DFT results

Formula & Space group & System & Method & Remark & Result \\
\hline
Ti3GeO8 & P2/m & - & r2SCAN & - & density 4.70 g/cm³; energy relative to the most stable decomposition products 15 meV/atom; crystal binding energy relative to isolated atoms 6.32 eV atom⁻¹ \\
NdCF & C2/m & - & HSE06 & 4f levels left out & computed band-gap energy 0.00 eV \\
cubic rubidium hexafluorogermanate & - & - & HSE06 & - & computed lowest direct bandgap 8.64 eV; density 3.64 g/cm³; energy relative to the most stable decomposition products -63 meV/atom \\
Sc4Al4O11 & P1 & - & QSGW with the vertex & - & E_g (QSGW with vertex corrections) 3.59 eV; lowest direct QP bandgap (QSGW incl. vertex correction) 3.71 eV \\
Ag2ZnSiTe4 & I-4 & - & G0W0 from r²SCAN, with spin-orbit coupling where it matters, averaged at 300 K, over all directions & - & mean effective mass of conduction electrons from one-shot GW 0.132 m_0 \\
ZrZn2In & P4/mmm & - & isotropic Eliashberg theory in r²SCAN & - & isotropic Eliashberg T_c 0.0 K \\
AgFeV2O7 & P-1 & - & Boltzmann equation in r²SCAN+U & - & relative contribution of phonon coherences to the lattice thermal conductivity at 300 K (BTE, r2SCAN+U) 36.52 %; mean phonon Γ/ω at 300 K (r2SCAN+U BTE) 4.44 % \\
MnP-type molybdenum monoarsenide & - & - & PBEsol & - & shear modulus 92 GPa; Young's modulus 237 GPa \\
Fe5Si2B (101) surface & I4/mcm & - & r2SCAN & - & work function 4.30 eV \\
Ba3NiO4 & R-3 & - & HSE06 & - & density 6.01 g/cm³; energy relative to the most stable decomposition products 13 meV/atom \\
Sr7In3O2 & Cmmm & - & PBEsol & - & shear modulus 27 GPa; Young's modulus 65 GPa \\
YAlGe & Cmcm & - & r2SCAN & - & bulk resistivity at room temperature 18.3 uOhm cm \\
lanthanum beryllate (La2Be2O5) & C2/c & - & r²SCANh & - & clamped-ion dielectric permittivity ε(∞) 4.05; lowest Γ-point optical vibrational wavenumber 58 1/cm; maximum phonon frequency ω_max at Γ (with NAC) 921 1/cm \\
AlSiP3 & Pnma & - & r²SCANh & - & formation energy -0.39 eV atom⁻¹ \\
rhombohedral lead metaniobate & R3m & - & Meep, on r²SCAN+rVV10 with the gap of HSE06 & - & WGP ER (λ = 248 nm) 21.5 dB; wire grid polarizer transmission (248 nm) 33 % \\
Ga4GeSb2Te & I-42m & temperature: 300 & HSE06 & - & phonon thermal conductivity in the direction of highest conductivity at 300 K from HSE06 Boltzmann transport calculations 13.49 W m⁻¹ K⁻¹; HSE06-BTE average κ_lat at 300 K with no isotope scattering 13.30 W m⁻¹ K⁻¹; τ_4ph⁻¹/τ_tot⁻¹ for heat-carrying phonons at T = 300 K (HSE06, Boltzmann equation) 10.2 %; Λ_50 at 300 K (phonon BTE, HSE06) 128.7 nm; lattice contribution to the a-axis thermal conductivity at 300 K (HSE06 + BTE) 13.49 W m⁻¹ K⁻¹; lattice contribution to the thermal conductivity along b at 300 K (Boltzmann transport, HSE06 hybrid functional) 13.49 W m⁻¹ K⁻¹ \\